Calculated properties

Within r2SCAN+rVV10, Na replacing Bi (Na_Bi) in rhombohedral bismuth selenide (substitution level 1/14) is found to have an a-axis lattice constant of 4.127 Å, a unit cell dimension c of 28.98 Å, an avg. dopant–NN distance (6 neighbors) of 2.987 Å and a relative change in volume per atom of -1.863 %.

Within r2SCAN+rVV10, W replacing Bi (W_Bi) (3-fold site) in laitakarite (Bi₄Se₃) (substitution level 1/16) is found to have an a-axis lattice constant of 4.317 Å, a unit cell dimension c of 38.62 Å, an avg. dopant–NN distance (3 neighbors) of 2.755 Å and a relative change in volume per atom of -2.977 %.